[r2SCAN+D4] monoclinic Sr3PN (Cm) (remark: doubtful: the cell and its end members may not have kept one structure): excess enthalpy over a mechanical mixture of C2/m Sr3N2 and C2/m Sr3P2 = 99.51 meV per atom
[r²SCAN] monoclinic Sr9P5N (Cm) (remark: doubtful: the cell and its end members may not have kept one structure): excess enthalpy over a mechanical mixture of C2/m Sr3N2 and C2/m Sr3P2 = 45.41 meV per atom